Formula & System & Functional & Remark & Thermochemical threshold energy at 0 K [eV] \\
\hline
dissociative (e,2e) reaction of gas-phase GeClBr$_{2}$ leading to neutral GeBr$_{2}$ and the Cl⁺ ion & - & r2SCAN-D4//ωB97X-D3(BJ) & not checked against measurements & 15.24 \\
electron-impact cracking of NbO$_{2}$Cl gas to NbO$_{2}$⁺ + Cl + 2e⁻ & - & r2SCAN-D4//ωB97X-D3(BJ) & not checked against measurements & 12.61 \\
the gas-phase dissociative electron attachment e⁻ + POI2 → POI⁻ + I & - & CCSD(T)//ωB97X-D3(BJ) & not checked against measurements & -1.22 \\
the gas-phase dissociative ionization e⁻ + Rh(OMe)3 → Rh(OMe)2 + OCH3⁺ (rearranged) + 2 e⁻ & - & B2GP-PLYP-D3(BJ)//ωB97X-D3(BJ) & not checked against measurements & 9.65 \\
gas-phase dissociative ionization e⁻ + BH2Me → BHMe + H⁺ + 2 e⁻ & - & PBE0-D3(BJ)//ωB97X-D3(BJ) & not checked against measurements & 17.89 \\
the gas-phase dissociative electron attachment e⁻ + SiBr3I → SiBr2I⁻ + Br & - & ωB97M-V//ωB97X-D3(BJ) & not checked against measurements & 0.42 \\
gas-phase dissociative ionization e⁻ + SiMe2Et → SiMe2 + C2H5⁺ + 2 e⁻ & - & CCSD(T)//ωB97X-D3(BJ) & not checked against measurements & 10.58 \\
gas-phase dissociative electron attachment e⁻ + RuCpH(CO) → RuCpH⁻ + CO & - & PBE0-D3(BJ)//ωB97X-D3(BJ) & not checked against measurements; a ground state's spin is unsure & 1.76 \\
the gas-phase dissociative ionization e⁻ + TiCpBr3 → TiCpBr2⁺ + Br + 2 e⁻ & - & PBE0-D3(BJ)//ωB97X-D3(BJ) & not checked against measurements & 10.57 \\
electron-impact cracking of ZnFCl gas to ZnCl⁺ + F + 2e⁻ & - & B2GP-PLYP-D3(BJ)//ωB97X-D3(BJ) & not checked against measurements & 14.04 \\
gas-phase ion-pair formation e⁻ + GeH3Ph → GeH2Ph⁺ + H⁻ + e⁻ & - & CCSD(T)//ωB97X-D3(BJ) & not checked against measurements & 9.65 \\
gas-phase DEA channel SiH$_{2}$=NH + e⁻ → SiH$_{2}$N⁻ + H & parent molecule: silanimine & CCSD(T)//ωB97X-D3(BJ) & not checked against measurements & 2.79 \\
dissociative (e,2e) reaction of gas-phase GeF$_{3}$I leading to neutral GeF$_{3}$ and the I⁺ ion & - & r2SCAN-D4//ωB97X-D3(BJ) & not checked against measurements & 13.07 \\
the gas-phase dissociative ionization e⁻ + GeH2(NMe2)2 → GeH(NMe2)2⁺ + H + 2 e⁻ & - & PBE0-D3(BJ)//ωB97X-D3(BJ) & not checked against measurements & 9.13 \\
the gas-phase dissociative electron attachment e⁻ + TaF3(OH) → TaF3 + OH⁻ & - & CCSD(T)//ωB97X-D3(BJ) & not checked against measurements & 2.86 \\
gas-phase dissociative electron attachment e⁻ + ZnEt2(PMe3) → ZnEt(PMe3)⁻ (as loosely held pieces) + C2H5 & - & ωB97M-V//ωB97X-D3(BJ) & not checked against measurements & 2.14 \\
gas-phase dissociative ionization e⁻ + SnCl4(PMe3) → SnCl4⁺ + PMe3 + 2 e⁻ & - & PBE0-D3(BJ)//ωB97X-D3(BJ) & not checked against measurements & 12.08 \\
ion-pair production in the gas phase (e + SiCl$_{2}$(PH$_{3}$) → PH$_{3}$⁺ + SiCl$_{2}$⁻ + e) & - & B2GP-PLYP-D3(BJ)//ωB97X-D3(BJ) & not checked against measurements & 8.89 \\
gas-phase ion-pair formation e⁻ + ZrPhCl3 → ZrPhCl2⁺ (rearranged) + Cl⁻ + e⁻ & - & B2GP-PLYP-D3(BJ)//ωB97X-D3(BJ) & not checked against measurements & 8.27 \\
electron-impact cracking of H$_{2}$CN gas to HCN⁺ + H + 2e⁻ & parent molecule: methaniminyl radical & PBE0-D3(BJ)//ωB97X-D3(BJ) & not checked against measurements & 14.71 \\
gas-phase dissociative ionization e⁻ + GaMe2(NEtMe) → GaMe(NEtMe) + CH3⁺ + 2 e⁻ & - & ωB97M-V//ωB97X-D3(BJ) & not checked against measurements & 13.04 \\
gas-phase dissociative electron attachment e⁻ + Ru(EtCp)Et(CO)2 → Ru(EtCp)(CO)2 + C2H5⁻ & - & B2GP-PLYP-D3(BJ)//ωB97X-D3(BJ) & not checked against measurements & 2.68 \\
the gas-phase ion-pair formation e⁻ + SbH2Et → SbH2⁻ + C2H5⁺ + e⁻ & - & PBE0-D3(BJ)//ωB97X-D3(BJ) & not checked against measurements & 9.07 \\
gas-phase dissociative ionization e⁻ + SnH2(PMe3) → SnH2⁺ (as loosely held pieces) + PMe3 + 2 e⁻ & - & r2SCAN-D4//ωB97X-D3(BJ) & not checked against measurements & 9.14 \\
the gas-phase dissociative electron attachment e⁻ + CHF2I → CF2I + H⁻ & - & ωB97M-V//ωB97X-D3(BJ) & not checked against measurements & 3.41 \\
reaction SnF(OH)(g) + e⁻ → SnF(g) + OH⁺(g) + 2e⁻ & - & r2SCAN-D4//ωB97X-D3(BJ) & not checked against measurements & 17.07 \\
gas-phase ion-pair formation e⁻ + Si(CH2Ph)F3 → Si(CH2Ph)F2⁺ (rearranged) + F⁻ + e⁻ & - & r2SCAN-D4//ωB97X-D3(BJ) & not checked against measurements & 10.37 \\
gas-phase EI fragmentation PH$_{2}$(CF$_{3}$) + e⁻ → [PH(CF$_{3}$)]⁺ (rearrangement ion) + H + 2e⁻ & - & PBE0-D3(BJ)//ωB97X-D3(BJ) & not checked against measurements & 11.77 \\
gas-phase dissociative ionization e⁻ + WO2(NEtMe)2 → WO2(NEtMe) + NEtMe⁺ (rearranged) + 2 e⁻ & - & PBE0-D3(BJ)//ωB97X-D3(BJ) & not checked against measurements & 9.06 \\
ScCl(SH) + Cl⁻ channel of DEA to gaseous ScCl$_{2}$(SH) & - & B2GP-PLYP-D3(BJ)//ωB97X-D3(BJ) & not checked against measurements & 1.75 \\
gas-phase dissociative electron attachment e⁻ + MoMe3 → MoMe2⁻ + CH3 & - & CCSD(T)//ωB97X-D3(BJ) & not checked against measurements; a ground state's spin is unsure & 1.83 \\
gas-phase dissociative electron attachment e⁻ + TiMe2 → TiMe⁻ + CH3 & - & ωB97M-V//ωB97X-D3(BJ) & not checked against measurements & 1.97 \\